detailed balance with unit sticking on RPBE//rev-vdW-DF2 run on SiI2 adsorbed on Si/Ti-terminated C54-TiSi2(131) (axes a < b < c) (remark: the same calculation in rev-vdW-DF2 missed its lab check on binding energies; some starts fell apart, so it may be short-lived) finished: desorption rate constant at 200 °C, log10(k/s⁻¹) = -4.7, desorption rate constant at 300 °C, log10(k/s⁻¹) = -0.9, desorption rate constant at 400 °C, log10(k/s⁻¹) = 1.7
ωB97X-D3(BJ) run on gaseous SiCpMe⁺, doublet, cation of: (cyclopentadienyl)(methyl)silicon finished: zero-point energy = 3.308 eV
HSE06 hybrid DFT run on extra H atom at an interstitial site near the amorphous ZrO2/amorphous Al2O3 interface, distance to interface 1 = 2.2 Å, in a-Al2O3, CN(O) = 1 at q = +1, CN(Al) = 1 at q = -1, E_F - E_VBM(a-ZrO2) = 0, μ referenced to H2 molecules (remark: one site in one model; not checked against measurements) finished: formation energy (q = +1) = -3.71 eV, formation energy (q = -1) = 4.39 eV
PBEsol ΔSCF on HSE06 geometries run on Al2O3 layer on the (0001) surface of Al0.25Ga0.75N, Ga atom (bonded to 3 N at 1.87 to 1.90 Å; 2.2 Å from the defect's centre; 1.3 Å into the Al0.25Ga0.75N from the interface at the Ga face (0001) of Al0.25Ga0.75N) at an O vacancy (charge +2; 0.8 Å into the amorphous Al2O3 from the interface at the Ga face (0001) of Al0.25Ga0.75N) in a stack (remark: atoms' shifts narrowly missed their lab check; one small model of the interface; the glass has partly ordered) finished: Ga 2p BE shift (reference: mean line position inside defect-free Al0.25Ga0.75N) = 1.46 eV, initial-state part of ΔE_B(Ga 2p) w.r.t. the mean E_B of interior sites in Al0.25Ga0.75N with the defect absent = 1.47 eV, Ga 2p final-state shift vs. the average peak position in the interior of the pristine Al0.25Ga0.75N = -0.01 eV
HSE06 ΔSCF on r2SCAN geometries run on amorphous Ga-Zn oxide (Ga:Zn = 5:1), Zn atom (neighbours O at 1.90, 1.91 and 1.99 Å; nearest metal Zn at 2.94 Å; 2.82 Å from the defect) at interstitial H (charge +1; as a hydroxyl; nearest metals Zn at 2.4 Å, Ga at 2.6 Å, Ga at 2.6 Å, Zn at 2.8 Å and Zn at 2.8 Å) (remark: not checked against measurements; a learned potential made the glass; without the cell's charged background, about 0.2 eV higher per unit of positive charge) finished: E_B(Zn 2p) − ⟨E_B(Zn 2p, defect-free film)⟩ = 0.68 eV
harmonic transition-state theory on rev-vdW-DF2 run on elementary step *SiCl + *H → *HCl + *Si on the Ni-terminated (100) surface of δ-phase Ni2Si (b < a < c setting) (remark: this method missed its lab check on barriers; the surface itself rearranges) finished: log10 of the site-normalized backward rate constant in s⁻¹ at unit coverages, 300 °C = 9.4
transition-state theory on rev-vdW-DF2//r2SCAN+rVV10 run on bare TiN(100), reaction Hf(NMe2)4 → C8H23HfN4* + H* (by C-H scission, on the surface's metal atoms; Hf(NMe2)4 = tetrakis(dimethylamido)hafnium) at a full inhibitor layer of bis(dimethylamino)dimethylsilane (bound by SiMe2(NMe2)2 → SiC4H12N* + C2H6N*; 1.1 per nm²), less one molecule per cell,, 1.78 nm² cell, gas at 10 Pa (remark: not checked against measurements; no path to this product was searched; with estimated vibrations) finished: lg(k_rev/s⁻¹), T = 250 °C = -2.1
r2SCAN+rVV10 run on isolated Ta atom on a suspended pristine 1H-MoS2 monolayer, in its adsorbed configuration (remark: this method missed its lab check) finished: out-of-plane distance from the center plane of the sheet = 2.52 angstrom
r2SCAN meta-GGA run on silver (Ag) [Fm-3m, No. 225], O at an interstitial site (O_i), H2O/H2 atmosphere at 1 bar per gas, in the absence of compound formation (remark: this method missed its lab check on heats of solution) finished: log10 of the equilibrium concentration of dissolved O in atoms per host atom at 100 °C = -33.8, log10 of the equilibrium concentration of dissolved O in atoms per host atom at 400 °C = -19.5, log10 of the equilibrium concentration of dissolved O in atoms per host atom at 800 °C = -12.7
HSE06 hybrid DFT run on beta-Si3N4 [P63/m], Au on Si's site, net spin 0 μB at charge -1 and 1 μB at charge -2, in a metastable form at charge -2 (remark: the spin is unsure; such energies were too low in their lab check) finished: E_em for electron capture at q = -1 (vertical, if radiative) = 2.68 eV, vertical electron photoionization energy of the defect in charge state -2 = 3.93 eV, E_em for hole capture at q = -2 (vertical, if radiative) = 1.83 eV, vertical photoionisation energy for hole release from charge state -1 = 3.08 eV
HSE06 hybrid DFT run on an O vacancy near the interface of monoclinic HfO2(001) on amorphous SiO2, 4.6 Å into the amorphous SiO2 from interface 2, at a site bonded to 2 Si (remark: one site in one model; this method missed its lab check) finished: isotropic 29Si hyperfine splitting constant of the atom bearing the most spin density, in the +1 charge state = -236.9 MHz
RPBE//rev-vdW-DF2 run on reaction Co(Me-amd)2* → Co(CH3NC(CH3)NCH2)(Me-amd)* + H* on Co/Si-terminated CoSi(100), Me-amd: N,N'-dimethylacetamidinate (remark: this method puts whole depositions too far uphill) finished: ΔE_rxn (species adsorbed separately) = 0.54 eV
HSE06-D3(BJ)//r2SCAN+rVV10 run on α-cristobalite SiO2(101) with 4.9 NH2 per nm², inhibitor layer of butanethiol (bound by BuSH + NH2* → C4H9S* + NH3), 1.63 nm² cell (remark: r2SCAN+rVV10 missed its lab check on layers' densities and losses; the slab has a lower form; this layer may not form) finished: mean reaction energy of the molecules added between 3.7 and 4.3 per nm² = -0.29 eV, mean reaction energy of the molecules added between 4.3 and 4.9 per nm² = -0.35 eV
vdW-DF2 run on tricarbonyl(1,3-cyclohexadiene)ruthenium adsorbed on Ru(0001), with a quarter layer of O in hcp hollows (2×2), coverage 0.99 per nm², intact finished: shortest bond length between adsorbate Ru and surface Ru = 2.84 angstrom
detailed balance with unit sticking on r2SCAN+rVV10//rev-vdW-DF2 run on Al(Me-amd)(CH3)2 adsorbed on Ni(111), Me-amd: N,N'-dimethylacetamidinate (remark: the same calculation in rev-vdW-DF2 missed its lab check on binding energies) finished: desorption rate constant at 200 °C, log10(k/s⁻¹) = -0.9, desorption rate constant at 300 °C, log10(k/s⁻¹) = 2.9, desorption rate constant at 400 °C, log10(k/s⁻¹) = 5.5
rev-vdW-DF2//r2SCAN+rVV10 run on bare Mo(110), reaction H2 → H* + H* (dissociative adsorption), 1.12 nm² cell (remark: not checked against measurements) finished: ΔE_ads before reaction (negative if bound) = -0.40 eV, ΔE_rxn from the separated reactants to the product = -1.41 eV
r2SCAN ΔSCF run on amorphous InGaZnO4 of low density (5.24 g/cm³), Zn atom (neighbours O at 1.91, 1.98, 2.01 and 2.09 Å; nearest metal Zn at 3.11 Å; 2.3 Å from the defect) at an O vacancy (charge +2; the missing O was bonded to 2 In and 1 Zn; nearest metals In at 2.0 Å, In at 2.1 Å, Zn at 2.3 Å, Ga at 3.1 Å and Zn at 3.2 Å) (remark: not checked against measurements; a learned potential made the glass; includes a lasting rearrangement of the glass; without the cell's charged background, about 0.2 eV higher per unit of positive charge) finished: E_B(Zn 2p) − ⟨E_B(Zn 2p, defect-free film)⟩ = 0.12 eV
HSE06-D3(BJ)//r2SCAN+rVV10 run on δ-ZnCl2(100), reaction Zn(THF)* + 2 Cl* → Zn vacancy + ZnCl2(THF)(g) at a top Zn atom (originally bonded to 4 Cl), 1.82 nm² cell (remark: not checked against measurements) finished: etch product desorption energy = 2.48 eV
RPBE on rescaled PBEsol geometries run on copper (Cu) [Fm-3m, No. 225], Al impurity on the (111) surface, unreconstructed stepped (557) surface with 12.4 Å wide terraces and close-packed A-type steps ({100}-type microfacets), one Al every 7.6 Å along the step direction (remark: not checked against measurements; the binding is too near zero to tell its sign) finished: step-edge binding energy E_b (most favourable terrace site to most favourable step site, positive for attraction to the step) = -0.02 eV, shift in step-edge energy per unit length for terrace-to-step transfer of aluminum = 3 meV/Å, log₁₀(θ_step/θ_terrace) for the most favorable step and terrace sites in the dilute Boltzmann limit at 25 °C = -0.3, log₁₀(θ_step/θ_terrace) for the most favorable step and terrace sites in the dilute Boltzmann limit at 200 °C = -0.2, log₁₀(θ_step/θ_terrace) for the most favorable step and terrace sites in the dilute Boltzmann limit at 400 °C = -0.1
ωB97M-V//ωB97X-D3(BJ) run on reaction ZnCl2(thf)(g) + e⁻ → ZnCl2⁻(g) + THF(g), thf: tetrahydrofuran (remark: not checked against measurements) finished: reaction threshold energy from thermochemistry at 0 K = -0.30 eV
HSE06 hybrid DFT run on cubic gallium arsenide, vacancy–H defect pair (Vac_As–H_i), charge +1, spin 1/2, about Cs symmetry, nucleus: As with 4 Ga at 2.44 to 2.46 Å, 2.46 Å from the atom with the most spin (remark: this charge is never the stable one) finished: ⁷⁵As NQCC = 16.5 MHz, asymmetry parameter η = 0.79, net unpaired spin inside the atomic Voronoi polyhedron = 0.072 electrons, net s-electron spin within the atom's projector augmented-wave sphere = 0.006 electrons, p-projected spin magnetization within the atom's PAW sphere = 0.030 electrons, d-orbital spin population in the atom's PAW sphere = 0.002 electrons
r2SCAN meta-GGA run on rhombohedral LAO, substitutional As impurity at the Al site (AsAl) finished: d_min(As–O), q = +2 = 1.83 angstrom, As displacement from the ideal lattice site, charge state +2 = 0.00 angstrom, d_min(As–O), q = 0 = 2.05 angstrom, As displacement from the ideal lattice site, charge state 0 = 0.00 angstrom
DD-RSH-CAM run on HZO (HfZrO4) [P21, No. 4], substitutional As impurity at the Hf site (AsHf), ordered alloy finished: d_min(As–O), q = +1 = 1.77 angstrom, As displacement from the ideal lattice site, charge state +1 = 0.28 angstrom, d_min(As–O), q = -1 = 1.80 angstrom, As displacement from the ideal lattice site, charge state -1 = 0.43 angstrom
transition-state theory with Eckart tunneling on r2SCAN-D4//ωB97X-D3(BJ) run on gas-phase reaction Si(CH3)2(N(CH3)2)2 + Si(NH2)(OSiH3)3 → Si(CH3)2(N(CH3)2)(NHSi(OSiH3)3) + HN(CH3)2, second reactant: a molecular model of an amino group on oxide; surface modeled: silicon oxynitride (remark: not checked against measurements) finished: log₁₀ of the second-order rate constant (cm³ molecule⁻¹ s⁻¹) in the infinite-pressure limit at 100 °C = -32.9, log₁₀ of the second-order rate constant (cm³ molecule⁻¹ s⁻¹) in the infinite-pressure limit at 200 °C = -29.8, log₁₀ of the second-order rate constant (cm³ molecule⁻¹ s⁻¹) in the infinite-pressure limit at 300 °C = -27.8, log₁₀ of the second-order rate constant (cm³ molecule⁻¹ s⁻¹) in the infinite-pressure limit at 400 °C = -26.3
HSE06 (partly with r2SCAN force constants) + T-matrix and Boltzmann transport run on C [Fd-3m], Pt on C's site, charge +2, no free-carrier scattering, 1e20 defects/cm³ (remark: the same calculation in r2SCAN missed its lab check on dopants that give free carriers; from a small supercell, whose images affect the defect strongly) finished: average phonon-defect scattering rate at 4 THz due to the mass difference only = 30 ns⁻¹, average phonon-defect scattering rate at 6 THz due to the mass difference only = 1600 ns⁻¹, average phonon-defect scattering rate at 8 THz due to the mass difference only = 230 ns⁻¹, average phonon-defect scattering rate at 12 THz due to the mass difference only = 76 ns⁻¹, average phonon-defect scattering rate at 16 THz due to the mass difference only = 55 ns⁻¹, average phonon-defect scattering rate at 24 THz due to the mass difference only = 75 ns⁻¹
ωB97M-V//ωB97X-D3(BJ) run on the gas-phase dissociative ionization e⁻ + GaF3(CO) → GaF3⁺ + CO + 2 e⁻ (remark: not checked against measurements; unsure, as CCSD(T) disagrees) finished: reaction threshold energy from thermochemistry at 0 K = 14.30 eV
HSE06 ΔSCF run on a-ZrO2-coated a-SiO2, O atom (bonded to 2 Si at 1.57 Å with an angle of 173°; 6.1 Å into the amorphous SiO2 from the interface) in a stack (remark: atoms' shifts narrowly missed their lab check; one small model of the interface; includes this model's interface dipole) finished: E_B − ⟨E_B⟩ for O 1s (average taken inside the amorphous ZrO2) = 1.76 eV
rev-vdW-DF2//r2SCAN+rVV10 run on XeF2 on Si(100)-(2×1) where every dimer carries one OH on one atom and one H on the other, the OH always on the same side of the row, coverage 0.85 per nm², reacted: split into Xe (unbound) and 2 × F (on Si), 2 Xe-F bonds opened (remark: not checked against measurements; other products may be lower) finished: adsorption energy of the reacted state relative to the gas-phase molecule (negative if exothermic) = -6.66 eV
ωB97M-V/SMD//B3LYP-D4 run on HF2⁻-induced splitting of Si(OSiH3)2(OH)-OH (SiO2 model cluster) at its Si–O bond under aqueous conditions, 3 additional explicit water molecules, 1 M etchant, associative mechanism (remark: this method missed its lab check) finished: electronic energy change on forming the reactant complex from the isolated reactants = -57.4 kJ mol⁻¹, ΔE‡_el (separated reactants → TS1, Si-F bond formation) = -26.3 kJ mol⁻¹, relative electronic energy of the first intermediate (adduct, separated reactants = 0) = -50.3 kJ mol⁻¹, relative electronic energy of TS2 (2 H transfers, separated reactants as zero) = -28.6 kJ mol⁻¹, ΔE_elec of INT2 (adduct) vs. separated reactants = -50.3 kJ mol⁻¹, electronic energy of TS3 (Si-O bond cleavage) relative to the separated reactants = -47.6 kJ mol⁻¹
PBE0-D3(BJ) run on the gas-phase reaction VCl3(OSiMe3) → VCl3 + OSiMe3 (remark: not checked against measurements) finished: bond dissociation enthalpy (BDE) at 298 K = 375.9 kJ mol⁻¹, reaction entropy at 298 K and 1 bar = 179 J/(mol K)
ωB97M-V//ωB97X-D3(BJ) run on gaseous SiF2(NHtBu), name: (tert-butylamido)difluorosilicon finished: energy change of the cation on relaxation from the neutral geometry = -1.32 eV, energy change of the anion on relaxation from the neutral geometry = -0.86 eV
PBEsol + Landauer transport run on Mn substituting for Sc at the Σ5 (210)[001] symmetric tilt grain boundary in L12 Al3Sc, 2.68 solute atoms per nm² (remark: the same calculation in r2SCAN missed its lab check on pure metals' clean boundaries; what a magnetic solute adds depends strongly on the functional; may not be converged) finished: ΔRA relative to the clean boundary = 0.44 fΩ m², specific resistance = 1.92 fΩ m², average probability of electron reflection = 52.6 %, Landauer G/A = 0.2743 ×10¹⁵ S/m²